Within rev-vdW-DF2, the band of the Hf-O stretch of OH bonded to Hf (mixed with the bend of OH bonded to Hf; the 2nd highest in wavenumber of 3 such; one mode per cell) at the reacting site before the step Hf-O-H* + TiCl4 → Hf-O-TiCl3* + HCl (earlier: HfCl4 binds at O-H and loses Cl as HCl, then H2O replaces the grafted group's Cl with OH, releasing HCl (three times)) on α-cristobalite SiO2(101) with 4.9 single silanols per nm² (1.6 nm² cell) (remark: such values missed their lab check in r2SCAN+rVV10; less sure, as it couples to atoms that were held) is found to have a harmonic frequency of 609 1/cm.
Within PBEsol, the band of the bend of OH bonded to two Zn (the lower in wavenumber of 2 such; one mode per cell) at the reacting site after the step O-H* + O-ZnEt* → (O)2Zn* + C2H6 (earlier: ZnEt2 binds at O-H and loses Et as C2H6) on amorphous InGaZnO4 slab bearing 6.9 OH per square nanometer of surface (in-plane cell area of 1.2 nm²) (remark: such values missed their lab check in r2SCAN+rVV10; one small patch, and a learned potential made the glass; the product may have lower forms; less sure, as it couples to atoms that were held) is found to have a harmonic frequency of 756 1/cm.